When a V_N⁰ center (next to 2 In and 4 Sc) in YSc4In2N7 (Cm) (28 atoms/cell) is calculated with PBEsol, the mean outward shift of the defect site's first shell of neighbours is 0.054 Å and the largest shift of a host atom is 0.120 Å. We ran r2SCAN+rVV10 on a V_Te⁰ center (3-fold site) in SnSb2Te4 (R-3m) (28 atoms/cell) and found that its mean outward shift of the defect site's first shell of neighbours is -0.097 Å and its largest shift of a host atom is 0.121 Å. We ran r²SCAN on a neutral Nb vacancy in NbRu2Al (Fm-3m) (32-atom cell) and found that its mean outward shift of the defect site's first shell of neighbours is -0.006 Å and its largest shift of a host atom is 0.043 Å. We ran PBE on a Ru_Ni⁰ center in RuNiSi2 (Pmn21) (32 atoms/cell) and found that its mean outward shift of the defect site's first shell of neighbours is 0.019 Å and its largest shift of a host atom is 0.115 Å. When a C_Si⁰ center (site 4 of 5) in SnSi5C6 (P3m1) (36 atoms/cell) is calculated with PBE, the mean outward shift of the defect site's first shell of neighbours is -0.217 Å and the largest shift of a host atom is 0.260 Å. When a V_Si⁰ center (site 1 of 2) in Si4C3Ge (P63mc) (32 atoms/cell) is calculated with PBEsol, the mean outward shift of the defect site's first shell of neighbours is 0.235 Å and the largest shift of a host atom is 0.560 Å. We ran PBE on a V_Ga⁰ center (site 1 of 3) in ordered Ga0.6Al0.4P (Cm) (30 atoms/cell) and found that its mean outward shift of the defect site's first shell of neighbours is -0.154 Å and its largest shift of a host atom is 0.166 Å. When a V_Cu⁰ center (site 1 of 2) in ScCu3In2O6 (C2/m) (36 atoms/cell) is calculated with PBEsol, the mean outward shift of the defect site's first shell of neighbours is 0.033 Å and the largest shift of a host atom is 0.126 Å.